Simulation summary

crystal	space group	case	functional	remark	γ<sub>surf</sub> [J m-2]
Cu<sub>2</sub>As	P4/nmm	(100)-oriented surface, 9.4 Å thick	DFT (PBEsol)	-	0.98
BiP	R3m	(11-20) surface, 8.1 Å film	DFT (PBE)	doubtful: it includes the strain energy of another functional's geometry	0.32